Computed values

formula  case  method  remark  result
MoHCp adsorbed on Si-terminated hexagonal MoSi2(10-11)  -  rev-vdW-DF2  -  d(Mo_ads–Si_surf), shortest 2.52 Å; d_min(Mo_ads-Mo_surf) 3.10 Å; maximum Mo–C bond distance in the adsorbate 2.35 Å; length of the longest C-C bond within the adsorbed species 1.44 Å; intramolecular Mo–H bond length of the adsorbed species 1.70 Å
Mo(CH3NCH2)(N(CH3)2)3 adsorbed on Mo(110) precovered with 14.3 Si per nm²  A = 1.75 nm²  rev-vdW-DF2  an adsorbed state may be short-lived  d(Mo_ads–Si_surf), shortest 2.56 Å; d(C_ads–Si_surf), shortest 1.95 Å; d(N_ads–Si_surf), shortest 1.86 Å; maximum Mo–N bond distance in the adsorbate 2.35 Å; maximum C–N bond distance in the adsorbate 1.50 Å
MoO(OH)Cl2 on the Si-terminated (110) surface of Mo3Si  -  rev-vdW-DF2  -  d(Mo_ads–Si_surf), shortest 2.41 Å; d_min(Mo_ads-Mo_surf) 2.84 Å; d(Cl_ads–Mo_surf), shortest 2.63 Å; d(O_ads–Si_surf), shortest 1.74 Å; d(O_ads–Mo_surf), shortest 2.15 Å; maximum Mo–Cl bond distance in the adsorbate 2.66 Å
Mo(CO)6 adsorbed on bare CoSi2(111), ending in a Si-Co-Si trilayer  coverage 0.91 per nm², intact  r²SCAN+rVV10  at best metastable, as a reacted form is lower in r2SCAN+rVV10  length of the shortest adsorbate-to-surface Mo-Si bond 2.96 Å; length of the shortest adsorbate-to-surface O-Si bond 1.80 Å; length of the shortest adsorbate-to-surface C-Co bond 1.77 Å; largest Mo-C bond length change, adsorbed minus free molecule 0.169 Å; largest C-O bond length change, adsorbed minus free molecule 0.143 Å